Zn2InSbO6 (R3) by r2SCAN (remark: signs depend on the cell's orientation) => NLO coefficient d11 1.56 pm/V, NLO coefficient d31 1.40 pm/V, NLO coefficient d22 0.51 pm/V, NLO coefficient d33 -0.45 pm/V
SnP2Se3S3 (R3) by r2SCAN (remark: signs depend on the cell's orientation) => NLO coefficient d22 58.5 pm/V, NLO coefficient d11 38.5 pm/V, NLO coefficient d33 -29.4 pm/V, NLO coefficient d31 3.88 pm/V
LuTa7O19 (P-6c2) by r2SCAN (remark: signs depend on the cell's orientation) => NLO coefficient d22 -0.82 pm/V
MgTiRhAl (F-43m) by r2SCAN (remark: signs depend on the cell's orientation) => NLO coefficient d14 54.0 pm/V
MgGaAlSe4 (I-4) by r2SCAN (remark: signs depend on the cell's orientation) => NLO coefficient d14 16.0 pm/V, NLO coefficient d31 -5.19 pm/V
BaZn2(BO3)2 (P2_12_12_1) by r2SCAN (remark: signs depend on the cell's orientation) => NLO coefficient d14 0.30 pm/V
Rb2LiPO4 (Cmc2_1) by r2SCAN (remark: signs depend on the cell's orientation) => NLO coefficient d31 1.01 pm/V, NLO coefficient d33 -0.86 pm/V, NLO coefficient d32 -0.34 pm/V
Cs3Ta(O2)4 (I-42m) by r2SCAN (remark: signs depend on the cell's orientation) => NLO coefficient d14 -1.07 pm/V
LaMg2TaN4 (Pmn2_1) by r2SCAN (remark: signs depend on the cell's orientation) => NLO coefficient d33 -8.10 pm/V, NLO coefficient d31 7.36 pm/V, NLO coefficient d32 3.53 pm/V
AgCNH2S2 (I-42d) by r2SCAN (remark: signs depend on the cell's orientation) => NLO coefficient d14 -11.3 pm/V
KTbGeS4 (P2_1) by r2SCAN (remark: signs depend on the cell's orientation) => NLO coefficient d22 9.95 pm/V, NLO coefficient d23 -2.50 pm/V, NLO coefficient d16 -2.01 pm/V, NLO coefficient d14 0.45 pm/V
Y2ScInS6 (R3) by r2SCAN (remark: signs depend on the cell's orientation) => NLO coefficient d22 9.67 pm/V, NLO coefficient d33 -7.75 pm/V, NLO coefficient d31 3.81 pm/V, NLO coefficient d11 0.35 pm/V
Hf3GeO8 (I-42m) by r2SCAN (remark: signs depend on the cell's orientation) => NLO coefficient d14 2.54 pm/V
LaGaOSe2 (Pca2_1) by r2SCAN (remark: signs depend on the cell's orientation) => NLO coefficient d33 -16.9 pm/V, NLO coefficient d32 4.83 pm/V, NLO coefficient d31 4.01 pm/V
Bi6HfO8(PO4)2 (C2) by r2SCAN (remark: signs depend on the cell's orientation) => NLO coefficient d22 -1.57 pm/V, NLO coefficient d23 -0.87 pm/V, NLO coefficient d16 -0.23 pm/V, NLO coefficient d14 0.02 pm/V
Bi14MoO24 (P1) by r2SCAN (remark: signs depend on the cell's orientation) => NLO coefficient d33 -2.01 pm/V, NLO coefficient d32 0.83 pm/V, NLO coefficient d16 -0.74 pm/V, NLO coefficient d12 0.72 pm/V, NLO coefficient d31 0.69 pm/V, NLO coefficient d22 0.53 pm/V
K2ReH9 (P-62m) by r2SCAN (remark: signs depend on the cell's orientation) => NLO coefficient d11 -0.06 pm/V
C4H6ClLiN2 (Pca2_1) by r2SCAN (remark: signs depend on the cell's orientation) => NLO coefficient d32 0.65 pm/V, NLO coefficient d33 0.28 pm/V, NLO coefficient d31 0.27 pm/V
SrTiSi3O9 (P-6c2) by r2SCAN (remark: signs depend on the cell's orientation) => NLO coefficient d22 0.81 pm/V
SrGe3S4 (Pm) by r2SCAN (remark: signs depend on the cell's orientation) => NLO coefficient d33 -23.6 pm/V, NLO coefficient d12 -11.0 pm/V, NLO coefficient d32 -8.56 pm/V, NLO coefficient d31 4.51 pm/V, NLO coefficient d13 3.29 pm/V, NLO coefficient d11 -1.12 pm/V
ordered ZnSe0.5S0.5 (R3m) by r2SCAN (remark: signs depend on the cell's orientation) => NLO coefficient d33 18.3 pm/V, NLO coefficient d22 -12.4 pm/V, NLO coefficient d31 -8.48 pm/V
PbZr3O8 (I-42m) by r2SCAN (remark: signs depend on the cell's orientation) => NLO coefficient d14 -1.37 pm/V
WMoS4 (Amm2) by r2SCAN (remark: signs depend on the cell's orientation) => NLO coefficient d31 14.5 pm/V, NLO coefficient d33 -9.37 pm/V, NLO coefficient d32 -1.84 pm/V
BaSiB2Se6 (P1) by r2SCAN (remark: signs depend on the cell's orientation) => NLO coefficient d22 -28.6 pm/V, NLO coefficient d11 -18.6 pm/V, NLO coefficient d13 15.8 pm/V, NLO coefficient d16 11.1 pm/V, NLO coefficient d33 -10.2 pm/V, NLO coefficient d31 -7.63 pm/V